Compound, Case, Theory, Remark, Stable charge across the gap of monoclinic HfO2 [e]
O vacancy with 2 added F atoms near the monoclinic HfO2(001)/amorphous SiO2 interface, 0.8 Å from interface 2 in m-HfO2, HISS, one site in one model; shallow levels aren't counted, 0.00